{"formula": "gas-phase reaction MoCp2 + Si(OH)(OSiH3)3 → MoH(OSi(OSiH3)3)Cp2", "case": "second reactant: a molecular model of a lone silanol; surface modeled: silica", "xc": "r2SCAN-D4//ωB97X-D3(BJ)", "remark": "not checked against measurements", "enthalpic barrier at 298 K from infinitely separated reactants along the triplet reaction path [kJ mol⁻¹]": 46.4}
{"formula": "the gas-phase ligand exchange GeH4 + AlI3 → GeH3I + AlHI2", "xc": "ωB97M-V//ωB97X-D3(BJ)", "remark": "not checked against measurements", "Δ‡H at 298 K (singlet PES, referenced to separated reactants) [kJ mol⁻¹]": 85.7}
{"formula": "ligand redistribution SiH2I2(g) + SiCl(CH3)3(g) → SiHClI2(g) + SiH(CH3)3(g)", "xc": "ωB97M-V//ωB97X-D3(BJ)", "remark": "not checked against measurements", "Δ‡H at 298 K (singlet PES, referenced to separated reactants) [kJ mol⁻¹]": 172.5}
{"formula": "the gas-phase ligand exchange WHF5 + SiH4 → WH2F4 + SiH3F", "xc": "r2SCAN-D4//ωB97X-D3(BJ)", "remark": "not checked against measurements", "Δ‡H at 298 K (singlet PES, referenced to separated reactants) [kJ mol⁻¹]": 24.8}
{"formula": "BI(CH3)2 + HI → BI2CH3 + CH4 (gas-phase protonolysis)", "xc": "CCSD(T)//ωB97X-D3(BJ)", "remark": "the same calculation in ωB97M-V missed its lab check on activation energies; its basis overbinds saddles with such heavy atoms, so the barrier is probably too low", "Δ‡H at 298 K (singlet PES, referenced to separated reactants) [kJ mol⁻¹]": 89.3}
{"formula": "ligand redistribution MoO2F2(g) + SiCl4(g) → MoO2ClF(g) + SiCl3F(g)", "xc": "PBE0-D3(BJ)//ωB97X-D3(BJ)", "remark": "not checked against measurements", "Δ‡H at 298 K (singlet PES, referenced to separated reactants) [kJ mol⁻¹]": 63.2}
{"formula": "WH(CH3)5 + H2 → WH2(CH3)4 + CH4 (gas-phase protonolysis)", "xc": "CCSD(T)//ωB97X-D3(BJ)", "remark": "the same calculation in ωB97M-V missed its lab check on activation energies; its basis overbinds saddles with such heavy atoms, so the barrier is probably too low", "Δ‡H at 298 K (singlet PES, referenced to separated reactants) [kJ mol⁻¹]": 23.2}
{"formula": "protolysis reaction ReF6(g) + (CH3)2NNH2(g) → Re(CH3N(CH3)NH)F5(g) + HF(g)", "xc": "PBE0-D3(BJ)//ωB97X-D3(BJ)", "remark": "the same calculation in ωB97M-V missed its lab check on activation energies; strong spin-orbit coupling is left out", "doublet TS enthalpy relative to isolated reactants (T = 298 K) [kJ mol⁻¹]": -24.6}